- Ti<sub>4</sub>CrBi<sub>2</sub> (#140): r²SCAN Cr NQCC (absolute value) 8.85 MHz, position of the highest-frequency peak in the chromium NQR spectrum 4.43 MHz, V<sub>zz</sub>(Bi) 26.7 ×10²¹ V/m², asymmetry parameter of the electric field gradient at Bi 0.48, Bi NQCC (absolute value) 272 MHz, position of the highest-frequency peak in the bismuth NQR spectrum 44.5 MHz
- ScZr<sub>2</sub>Si<sub>2</sub> (#127): r²SCAN reflectivity for light of wavelength 450 nm 45 %, reflectivity for light of wavelength 550 nm 49 %, reflectivity for light of wavelength 633 nm 51 %, reflectivity for light of wavelength 650 nm 51 %
- CrPd<sub>3</sub>Pt<sub>4</sub> (#139): r²SCAN partial DOS of Cr 3d states at E<sub>F</sub> per eV and Cr atom 1.32, partial DOS of Pd 4d states at E<sub>F</sub> per eV and Pd atom 1.20, partial DOS of Pt 5d states at E<sub>F</sub> per eV and Pt atom 1.16
- Ba<sub>3</sub>Ca<sub>2</sub>(PO<sub>4</sub>)<sub>3</sub>F (#176): HSE06 calculated min. direct gap 6.94 eV, bandgap calculated with spin–orbit coupling (SOC) 6.94 eV
- TaNbIr2 (P4/mmm): r²SCAN L* 78, redness (a*) -3, b* coordinate in CIELAB colour space -6, CIELAB chroma C* 7
- Ca(SCN)2 (C2/c): r²SCAN calculated volume deformation potential of the minimum direct band gap 0.74 eV, modulus of hydrostatic compression 30.0 GPa
- Y<sub>2</sub>Co<sub>5</sub>GaB<sub>2</sub> (#127): r²SCAN mean Y Bader volume 12.8 Å3, mean Co Bader volume 12.8 Å3, mean Ga Bader volume 15.3 Å3, mean B Bader volume 8.8 Å3
- TaMoZn4 (F-43m): r²SCAN ΔE<sub>f</sub> -0.1 eV/atom
- NiCuGa<sub>2</sub> (#62): r²SCAN per-atom electron population of the occupied Ni(3d) states 8.9, nickel 3d band centre (filled states only, Fermi level at zero) -2.07 eV, per-atom electron population of the occupied Cu(3d) states 9.7, copper 3d band centre (filled states only, Fermi level at zero) -3.49 eV, per-atom electron population of the occupied Ga(4s) states 1.2, gallium 4s band centre (filled states only, Fermi level at zero) -6.78 eV
- TlPH<sub>2</sub>Se<sub>2</sub> (#12): r2SCAN+rVV10 energy above the convex hull 14 meV/atom, cohesive energy 2.86 eV/atom, ρ<sub>calc</sub> 5.14 g/cc, heat of formation with spin-orbit effects included -0.171 eV/atom
- MgGaSn<sub>2</sub> (#123): r²SCAN V<sub>zz</sub>(Mg) -0.04 ×10²¹ V/m², asymmetry parameter of the electric field gradient at Mg 0.00, Mg NQCC (absolute value) 0.194 MHz, position of the highest-frequency peak in the magnesium NQR spectrum 0.058 MHz, V<sub>zz</sub>(Ga) -1.12 ×10²¹ V/m², asymmetry parameter of the electric field gradient at Ga 0.00
- La8As4Se3S (R-3m): r2SCAN+rVV10 11 component of the elastic stiffness tensor in Voigt notation 130 GPa, 12 component of the elastic stiffness tensor in Voigt notation 39.9 GPa, 13 component of the elastic stiffness tensor in Voigt notation 56.1 GPa, 33 component of the elastic stiffness tensor in Voigt notation 108 GPa, 44 component of the elastic stiffness tensor in Voigt notation 61.0 GPa, 14 component of the elastic stiffness tensor in Voigt notation -23.7 GPa
- Ir<sub>2</sub>TiAl (#139): r²SCAN V<sub>zz</sub>(Ti) -0.30 ×10²¹ V/m², asymmetry parameter of the electric field gradient at Ti 0.00, Ti NQCC (absolute value) 1.77 MHz, position of the highest-frequency peak in the titanium NQR spectrum 0.378 MHz, V<sub>zz</sub>(Al) 0.24 ×10²¹ V/m², asymmetry parameter of the electric field gradient at Al 0.00
- Ni<sub>3</sub>Pt<sub>2</sub>Cu<sub>2</sub> (#12): r²SCAN ΔE<sub>f</sub> -0.1 eV/atom
- Zn<sub>8</sub>Se<sub>7</sub>S (#216): r2SCAN + SOC Δ<sub>SO</sub> 0.35 eV, SOC-induced valence-band spin splitting 0.00 meV, conduction-band spin splitting 0.00 meV
- CeTbSe2S (Cmcm): r2SCAN+rVV10 distance between the nearest terbium and sulfur atoms 2.69 Å, distance between the nearest cerium and sulfur atoms 2.82 Å, distance between the nearest terbium and selenium atoms 2.86 Å